Calculations on the gas-phase reaction RuHCl2⁻ → RuHCl + Cl⁻ with ωB97M-V//ωB97X-D3(BJ) (remark: not checked against measurements; a ground state's spin is unsure) yield a dissociation energy (T = 0 K) of 2.92 eV.

With ωB97M-V//ωB97X-D3(BJ), we obtain for Hf(NCO)2⁺ → NCO⁺ + Hf(NCO) (gas phase) (remark: not checked against measurements) a dissociation energy (T = 0 K) of 9.80 eV.

With ωB97M-V//ωB97X-D3(BJ), we obtain for the gas-phase dissociation nBuOH⁺ (rearranged) → CH3CH2CH2CHOH + H⁺ (parent molecule: 1-butanol) (remark: not checked against measurements) a dissociation energy (T = 0 K) of 8.03 eV.

Calculations on the gas-phase dissociation Zr(NH2)3(NMe2)⁻ → Zr(NH2)2(NMe2)⁻ + NH2 with ωB97M-V//ωB97X-D3(BJ) (remark: not checked against measurements; more diffuse functions might bind the anion more; the ion is at best metastable) yield a dissociation energy (T = 0 K) of 3.57 eV.

With ωB97M-V//ωB97X-D3(BJ), we obtain for the gas-phase dissociation AlF3(PMe3)⁻ (in loosely held pieces) → AlF2(PMe3)⁻ (as loosely held pieces) + F (remark: not checked against measurements; the ion is at best metastable; a dipole-bound anion wouldn't show in this basis) a dissociation energy (T = 0 K) of 5.42 eV.

Calculations on the gas-phase dissociation SnMe2(NH2)⁻ → SnMe(NH2)⁻ + CH3 with ωB97M-V//ωB97X-D3(BJ) (remark: not checked against measurements) yield a dissociation energy (T = 0 K) of 2.55 eV.

With ωB97M-V//ωB97X-D3(BJ), we obtain for gas-phase fragmentation of the SiH(NSi2H6)⁻ anion to SiH⁻ and neutral NSi2H6 (remark: not checked against measurements) a dissociation energy (T = 0 K) of 4.26 eV.

With ωB97M-V//ωB97X-D3(BJ), we obtain for the gas-phase reaction SiHClBr2⁻ → SiHBr2⁻ + Cl (remark: not checked against measurements) a dissociation energy (T = 0 K) of 2.86 eV.